formula & symmetry & case & measured & functional & result \\
\hline
NaReO4 & P-43m & - & NaReO4 (I41/a): density = 5.24 g/cm³ & DFT (PBE) & density ρ 4.30 g/cm3; E_hull (compound itself excluded from the hull) 19 meV atom⁻¹; cohesive energy 5.42 eV per atom \\
Ba₂NiO₆Os & #225 & - & - & r2SCAN meta-GGA & density ρ 7.93 g/cm3; E_hull (compound itself excluded from the hull) -18 meV atom⁻¹; cohesive energy 5.45 eV per atom; DOS at the Fermi level 0.62 per eV per atom \\
Pt₂ScZn & #225 & - & - & r2SCAN meta-GGA & density ρ 13.11 g/cm3; cohesive energy 5.20 eV per atom; DOS at the Fermi level 0.45 per eV per atom \\
cubic perovskite BaRuO3 & Pm-3m & - & - & r2SCAN meta-GGA & density ρ 7.35 g/cm3; E_hull (compound itself excluded from the hull) 26 meV atom⁻¹; cohesive energy 5.39 eV per atom; DOS at the Fermi level 0.25 per eV per atom \\
Cu₃PS₄ & #121 & - & - & r2SCAN+rVV10 & density ρ 4.28 g/cm3; E_hull (compound itself excluded from the hull) 7 meV atom⁻¹; cohesive energy 3.90 eV per atom \\
Cl₆CuPdRb₂ & #4 & - & - & r2SCAN+rVV10 & density ρ 3.52 g/cm3; E_hull (compound itself excluded from the hull) 32 meV atom⁻¹; cohesive energy 3.21 eV per atom \\
Ag2SrGeSe4 & I222 & - & - & r2SCAN meta-GGA & density ρ 5.57 g/cm3; E_hull (compound itself excluded from the hull) -8 meV atom⁻¹; cohesive energy 3.49 eV per atom \\
CdGeRb₂Se₄ & #121 & - & - & r2SCAN+rVV10 & density ρ 4.83 g/cm3; E_hull (compound itself excluded from the hull) -14 meV atom⁻¹; cohesive energy 3.20 eV per atom \\
P₂Ru₂Y & #139 & - & - & r2SCAN meta-GGA & density ρ 7.54 g/cm3; E_hull (compound itself excluded from the hull) -26 meV atom⁻¹; cohesive energy 5.83 eV per atom; DOS at the Fermi level 0.38 per eV per atom \\
AsGe₂S₂ & #160 & - & - & DFT (PBE) & density ρ 4.33 g/cm3; E_hull (compound itself excluded from the hull) 63 meV atom⁻¹; cohesive energy 3.48 eV per atom \\
La₂RuSbSe & #129 & - & - & DFT (PBE) & density ρ 7.21 g/cm3; cohesive energy 5.30 eV per atom; DOS at the Fermi level 0.44 per eV per atom \\
KFeO2 & P3121 & - & - & r2SCAN+U & density ρ 3.31 g/cm3; E_hull (compound itself excluded from the hull) 36 meV atom⁻¹ \\
BrIrTe & #164 & - & - & r2SCAN+rVV10 & density ρ 8.81 g/cm3; cohesive energy 4.17 eV per atom \\
ThTe2 & P-3m1 & no spin & - & r2SCAN+rVV10 & density ρ 6.74 g/cm3; cohesive energy 5.13 eV per atom \\
HfTeTi & #129 & - & - & r2SCAN+rVV10 & density ρ 8.55 g/cm3; E_hull (compound itself excluded from the hull) 31 meV atom⁻¹; cohesive energy 5.26 eV per atom; DOS at the Fermi level 0.53 per eV per atom \\
Ga₃NiPt₄ & #55 & - & - & DFT (PBE) & density ρ 14.77 g/cm3; cohesive energy 4.86 eV per atom; DOS at the Fermi level 0.37 per eV per atom \\
Cs2TlBiF6 & Fm-3m & - & - & r2SCAN meta-GGA & density ρ 5.62 g/cm3; E_hull (compound itself excluded from the hull) 26 meV atom⁻¹; cohesive energy 3.70 eV per atom \\
Cu₂GeO₄ & #12 & - & - & r2SCAN meta-GGA & density ρ 5.88 g/cm3; cohesive energy 4.39 eV per atom \\
Na2PdSe2 & P21/c & - & - & r2SCAN+rVV10 & density ρ 5.04 g/cm3; cohesive energy 3.27 eV per atom \\
CrHoO₄ & #141 & - & - & r2SCAN+U & density ρ 6.01 g/cm3; E_hull (compound itself excluded from the hull) -14 meV atom⁻¹ \\
UOsIrSi2 & P4/nmm & - & - & r2SCAN meta-GGA & density ρ 13.52 g/cm3; E_hull (compound itself excluded from the hull) 28 meV atom⁻¹; cohesive energy 6.83 eV per atom; DOS at the Fermi level 0.47 per eV per atom \\
La₂MoO₆Sc & #14 & - & - & r2SCAN meta-GGA & density ρ 6.44 g/cm3; E_hull (compound itself excluded from the hull) 38 meV atom⁻¹; cohesive energy 6.78 eV per atom \\
K3SrTlSn3 & Cc & - & - & r2SCAN meta-GGA & density ρ 4.22 g/cm3; E_hull (compound itself excluded from the hull) 52 meV atom⁻¹; cohesive energy 2.41 eV per atom \\
Co₆LaNi₄Y & #191 & - & - & r2SCAN meta-GGA & density ρ 8.06 g/cm3; E_hull (compound itself excluded from the hull) 79 meV atom⁻¹; cohesive energy 4.67 eV per atom; DOS at the Fermi level 0.97 per eV per atom \\
MnO₆Pb₂Te & #12 & - & MnO6Pb2Te (cubic, Fm-3m): density = 8.643 g/cm³ (single crystal, X-ray density) & r2SCAN+U & density ρ 8.63 g/cm3; E_hull (compound itself excluded from the hull) 9 meV atom⁻¹ \\
As₃CaFe₅ & #11 & - & - & r2SCAN meta-GGA & density ρ 6.60 g/cm3; E_hull (compound itself excluded from the hull) 44 meV atom⁻¹; cohesive energy 4.08 eV per atom; DOS at the Fermi level 0.43 per eV per atom \\
NaSnF3 & P63mc & - & - & r2SCAN meta-GGA & density ρ 3.73 g/cm3; cohesive energy 4.01 eV per atom \\
elpasolite AlH₆K₂Li & - & - & AlH6K2Li (R-3m): density = 1.571 g/cm³ & DFT (PBE) & density ρ 1.63 g/cm3; E_hull (compound itself excluded from the hull) 9 meV atom⁻¹; cohesive energy 2.31 eV per atom \\
Li2NiO3 & C2/m & - & - & DFT (PBE) & density ρ 4.07 g/cm3; E_hull (compound itself excluded from the hull) -88 meV atom⁻¹; cohesive energy 4.36 eV per atom \\
CaCr₂Se₄ & #74 & - & - & r2SCAN meta-GGA & density ρ 4.84 g/cm3; E_hull (compound itself excluded from the hull) 52 meV atom⁻¹; cohesive energy 3.95 eV per atom \\
FeO₁₆PbU₆ & #225 & - & - & r2SCAN+U+rVV10 & density ρ 10.51 g/cm3; E_hull (compound itself excluded from the hull) 29 meV atom⁻¹; DOS at the Fermi level 0.40 per eV per atom \\
SrCuGe & P63/mmc & - & - & r2SCAN meta-GGA & density ρ 5.30 g/cm3; cohesive energy 3.65 eV per atom; DOS at the Fermi level 0.74 per eV per atom \\